Formula, Symmetry, Method, Result
Bi₂AsSe, #13, r²SCAN+rVV10, "resistivity × MFP, worst axis 18.8 ×10⁻¹⁶ Ω m²"
Ti₂NbS₆, #12, r²SCAN+rVV10, "resistivity × MFP, worst axis 134 ×10⁻¹⁶ Ω m²"
LaYMg₁₇, #160, r2SCAN, "resistivity × MFP, worst axis 29.0 ×10⁻¹⁶ Ω m²"
AgIn12Bi6, R-3, r²SCAN+rVV10, "resistivity × MFP, worst axis 22.1 ×10⁻¹⁶ Ω m²"
SrIrAgGe, P4/nmm, r2SCAN, "resistivity × MFP, worst axis 27.1 ×10⁻¹⁶ Ω m²"
ScHfZrIn, #129, r2SCAN, "resistivity × MFP, worst axis 29.2 ×10⁻¹⁶ Ω m²"
Ag₂AuAl, #129, r2SCAN, "resistivity × MFP, worst axis 12.7 ×10⁻¹⁶ Ω m²"
Ca₃Cu₄Sn₄, #71, r2SCAN, "resistivity × MFP, worst axis 20.7 ×10⁻¹⁶ Ω m²"
Sr₂Au₂In, #15, r2SCAN, "resistivity × MFP, worst axis 23.9 ×10⁻¹⁶ Ω m²"
AsTe₃, #65, r²SCAN+rVV10, "resistivity × MFP, worst axis 8.06 ×10⁻¹⁶ Ω m²"
Sr₂Pt₄CuP₃, #115, r2SCAN, "resistivity × MFP, worst axis 31.9 ×10⁻¹⁶ Ω m²"
Ti₃Au₂Zn₄, #12, r2SCAN, "resistivity × MFP, worst axis 37.8 ×10⁻¹⁶ Ω m²"
YHfPt, #129, r2SCAN, "resistivity × MFP, worst axis 16.1 ×10⁻¹⁶ Ω m²"
La₂CuAu, #11, r2SCAN, "resistivity × MFP, worst axis 20.4 ×10⁻¹⁶ Ω m²"
CaAgZn₂Ga₂, #164, r2SCAN, "resistivity × MFP, worst axis 20.2 ×10⁻¹⁶ Ω m²"
NiPd₃, #194, r2SCAN, "resistivity × MFP, worst axis 14.8 ×10⁻¹⁶ Ω m²; transport spin polarization 27 %"